First-principles data

diamond cubic Si (Fd-3m), In on Si's site next to interstitial Fe, charge 0, spin 3/2, about C2v symmetry, nucleus: Fe with 9 Si at 2.42 to 2.81 Å and 1 In at 2.74 Å, part of the defect and with the most spin / DD-PBE0 on HSE06 geometries (remark: transition-metal guests' couplings missed their lab check; the orbital term is left out, and may be large) / isotropic hyperfine constant a of iron-57: -11.8 MHz / b(⁵⁷Fe) in A∥ = a + 2b: -1.95 MHz
anatase TiO2 (I41/amd), Fe on Ti's site, charge +1, spin 3/2, about D2d symmetry, nucleus: Fe with 6 O at 1.85 to 1.86 Å, part of the defect and with the most spin / PBEsol on HSE06 geometries (remark: transition-metal guests' couplings missed their lab check; a lower, rearranged state exists; the orbital term is left out, and may be large) / isotropic hyperfine constant a of iron-57: -13.6 MHz / b(⁵⁷Fe) in A∥ = a + 2b: 0.06 MHz
alpha-Al2O3 (R-3c), Fe interstitial, charge 0, spin 1, about S6 symmetry, nucleus: Fe with 2 Al at 2.13 Å and 6 O at 2.13 Å, part of the defect and with the most spin / DD-PBE0 on HSE06 geometries (remark: transition-metal guests' couplings missed their lab check; the orbital term is left out, and may be large) / isotropic hyperfine constant a of iron-57: -33.7 MHz / b(⁵⁷Fe) in A∥ = a + 2b: -3.75 MHz
monoclinic HfO2 (P21/c), Fe substituting for Hf, charge +1, spin 5/2, about C1 symmetry, nucleus: Fe with 6 O at 1.80 to 2.21 Å, part of the defect and with the most spin / PBEsol on HSE06 geometries (remark: transition-metal guests' couplings missed their lab check; not a gapped ground state in this method; the orbital term is left out, and may be large) / isotropic hyperfine constant a of iron-57: -9.93 MHz / b(⁵⁷Fe) in A∥ = a + 2b: 2.86 MHz
wurtzite GaN (P63mc), interstitial Fe, charge +3, spin 5/2, about C3v symmetry, nucleus: Fe with 3 N at 1.94 Å and 6 Ga at 2.43 to 2.54 Å, part of the defect and with the most spin / r2SCAN on HSE06 geometries (remark: transition-metal guests' couplings missed their lab check; the orbital term is left out, and may be large) / isotropic hyperfine constant a of iron-57: -9.26 MHz / b(⁵⁷Fe) in A∥ = a + 2b: -0.57 MHz